aqueous [SnF(H2O)5]³⁺, octahedral, singlet
functional: B3LYP-D4/C-PCM with no outer waters
d(Sn–F): 1.933 Å
r_min(Sn–O_water): 2.101 Å
longest Sn–water bond distance: 2.109 Å